DFT (PBE) run on CaMgSeTe [R3m] finished: volume per atom = 26.5 A^3/atom
SevenNet-l3i5 (machine-learned potential) run on Co5Cu3 [P-6m2] finished: volume per atom = 11.2 A^3/atom
PBE+D3(BJ) run on MoS4V [P-3m1], [1-100] axis strained uniaxially by -1% finished: volume per atom = 16.7 A^3/atom
PET-OMAD-S (machine-learned potential) run on Y6ScGaN8 [P2/m] finished: volume per atom = 13.3 A^3/atom
DFT-LDA run on NiPt [R-3m] finished: volume per atom = 12.7 A^3/atom
DFT (PBEsol) run on AlCuTe2 [P3m1], (0001) in-plane biaxial strain of +0.5% finished: volume per atom = 27.2 A^3/atom
DFT (r2SCAN) run on Au2Sc [P6/mmm], at 3 GPa finished: volume per atom = 18.5 A^3/atom
DFT (PBEsol) run on Ge5Si3 [P3m1], [0001] axis strained uniaxially by -3.6% finished: volume per atom = 21.3 A^3/atom